At the HSE06 level, CdK4P2 (R-3m, #166) shows a computed Eg^dir of 1.62 eV. According to r²SCAN, Cs2IBr (R-3m) has a volumetric mass density of 3.65 g/cc, an energy above the convex hull of competing phases of 9 meV per atom and a cohesive energy of the solid of 2.88 eV/atom. According to HSEsol, As2Ba2Cd (Cmc21, #36) has a computed Eg^dir of 1.02 eV, a volumetric mass density of 5.64 g/cc and an energy above the convex hull of competing phases of -75 meV per atom. At the r²SCAN level, BaBi2Na5 (I41/amd, #141) shows a volumetric mass density of 4.53 g/cc, an energy above the convex hull of competing phases of 139 meV per atom, a cohesive energy of the solid of 1.98 eV/atom and a N(EF) of 0.36 per eV per atom. In experiments on NaSbSe2 (β, NaCl type, high-temperature modification, Fm-3m), the density is 4.73 g/cm³ (X-ray density). At the r²SCAN level, NaSbSe2 (Fdd2) shows a volumetric mass density of 4.70 g/cc, an energy above the convex hull of competing phases of 10 meV per atom and a cohesive energy of the solid of 2.92 eV/atom. According to r2SCAN+rVV10, NaAgPdF6 (P312) has an enthalpy of formation of -1.80 eV/atom. According to r²SCAN, Ag3CuF6 (P-3m1, #164) has a volumetric mass density of 5.42 g/cc, an energy above the convex hull of competing phases of 89 meV per atom and a cohesive energy of the solid of 3.13 eV/atom. In experiments on LiF (Fm-3m), the band gap is 13.7 eV (single crystal, optical absorption). At the HSE06 level, LiF (Cmc21) shows a computed energy band gap of 8.72 eV. At the r2SCAN+rVV10 level, CsKI2Cl2 (I4mm) shows a net magnetization of 0.00 μ_B/atom. At the r²SCAN level, H6Pd5Sr (P3m1, #156) shows a volumetric mass density of 7.70 g/cc, an energy above the convex hull of competing phases of 30 meV per atom, a cohesive energy of the solid of 3.29 eV/atom and a N(EF) of 0.22 per eV per atom. At the r²SCAN level, BiCu2F8Li (I422, #97) shows a volumetric mass density of 5.61 g/cc, an energy above the convex hull of competing phases of 29 meV per atom and a cohesive energy of the solid of 3.84 eV/atom. At the r²SCAN level, CrNiS2 (R3m, #160) shows a volumetric mass density of 4.65 g/cc, an energy above the convex hull of competing phases of 62 meV per atom, a cohesive energy of the solid of 4.24 eV/atom and a N(EF) of 0.56 per eV per atom.